Simulation summary

At the PBE level, Co$_{4}$Fe$_{9}$Mn$_{3}$ in Pmmm (+1.5% uniaxial strain along [001], other dimensions held) shows a mean distance to the nearest neighbour of 2.466 Å, a shortest distance from Co to its first shell of neighbours of 2.467 Å and a longest distance from Co to its first shell of neighbours of 2.472 Å.

At the PBEsol level, SnS$_{2}$ (tin disulfide) in I4/m (+1.5% uniaxial strain along [001], other dimensions held) shows a mean distance to the nearest neighbour of 2.546 Å, a shortest distance from S to its first shell of neighbours of 2.530 Å and a longest distance from S to its first shell of neighbours of 2.617 Å.